MnPd2Pt2Zn3 [Pmmm] by PET-OMat-S (machine-learned potential) -> Voigt–Reuss–Hill shear modulus 56.29 GPa, VRH-averaged elastic modulus E 150.2 GPa, highest Γ-point phonon frequency of the simulation cell 215.2 cm-1, MnPd4Zn3–MnPt4Zn3 mixing energy (Pmmm endmembers as reference) -2.430 meV/atom, Poisson's ratio (Hill) 0.335, polycrystalline P-wave velocity 4.330 km s⁻¹